Computed values

BaCdAsF in P4/nmm, electrons
functional: HSE06 + SOC
peak thermoelectric power factor per relaxation time at room temperature: 3.4 ×10¹⁰ W/(m K² s)
peak thermoelectric power factor per relaxation time at 600 K: 12 ×10¹⁰ W/(m K² s)
peak thermoelectric power factor per relaxation time at 900 K: 28 ×10¹⁰ W/(m K² s)